DFT results

[HSE06 hybrid DFT] InGa₃As₄ (Pm), germanium atom occupying an arsenic lattice site (site 3 of 4), 1 in 16: computed widest band gap in the vicinity of the Fermi level = 0.577 eV, computed energy of the lowest unoccupied state relative to the highest occupied state = 0.000 eV [observed: In0.25Ga0.75As (alloy, F-43m): band gap 1.18 eV (film, strained on GaAs, optical measurement)]
[HSE06 hybrid DFT] VHfTaC3 (I4mm) (remark: doubtful: it includes the strain energy of another functional's geometry): ΔH_f = -0.67 eV per atom
[HSE06 hybrid DFT] kyanite (Al₂SiO₅): ΔH_f = -3.06 eV per atom [observed: formation enthalpy -2593 kJ/mol (kyanite, 298 K, optimised to fit calorimetry and reversal experiments, calorimetry plus phase equilibria)]
[HSE06 hybrid DFT] PdAuAg₄(0 1 0) surface (C2/m), 6.1 Å film (remark: doubtful: it includes the strain energy of another functional's geometry): E_surf = 0.99 J m⁻²